Simulation summary

| crystal | system | functional | remark | C_Q(²H) [MHz] | quadrupolar asymmetry parameter ηQ |
|---|---|---|---|---|---|
| amorphous InGaZnO4 with a low mass density of 4.75 g cm⁻³ | H atom (neighbours In at 1.79 Å (which has 4 O), In at 2.07 Å (5 O); nearest O at 2.70 and 2.84 Å) at an O vacancy holding two H (charge 0; as two H on metals; the missing O was bonded to 2 In, 1 Ga and 1 Zn; nearest metals In at 2.0 Å, Ga at 2.3 Å, Zn at 2.6 Å, In at 2.6 Å and Zn at 3.5 Å) | DFT-r2SCAN | such values missed their lab check, which had only other elements; a learned potential made the glass; includes a lasting rearrangement of the glass | 0.066 | 0.10 |
| amorphous Ga-Zn oxide (Ga:Zn = 1:1) | H atom (neighbours Zn at 1.68 Å (which has 4 O), Ga at 1.80 Å (5 O); nearest O at 2.51 and 2.53 Å) at interstitial H (charge -1; as H on metal; nearest metals Zn at 1.7 Å, Ga at 1.8 Å, Zn at 3.1 Å, Zn at 3.2 Å and Ga at 3.2 Å) | DFT-r2SCAN | such values missed their lab check, which had only other elements; a learned potential made the glass; usually not the lowest form at this charge | 0.046 | 0.66 |